[r2SCAN] Ti2AlN in P63/mmc, silicon diffusion via vacancies, substitutional on the Al site, paired with V_Al: magnetic moment of Si at the transition state = 0.0 Bohr magnetons, saddle-point relaxation volume = -2.0 Å^3, nearest silicon-titanium distance at the transition state = 2.77 Å, nearest silicon-aluminum distance at the transition state = 2.97 Å
[r2SCAN] Ta2C in P-3m1, silicon diffusion via vacancies, substitutional on the Ta site, paired with V_Ta: magnetic moment of Si at the transition state = 0.0 Bohr magnetons, saddle-point relaxation volume = -6.7 Å^3, nearest silicon-carbon distance at the transition state = 2.01 Å